First-principles data

Calculations on Ba1 Nb4 O15 Pb2 Sr2 (P3m1, #156) with PBEsol (remark: doubtful: the cell and its end members may not have kept one structure) yield a mixing enthalpy with respect to P3m1 Ba₃Pb₂Nb₄O₁₅ and P3m1 Sr₃Pb₂Nb₄O₁₅ of -3.040 meV per atom.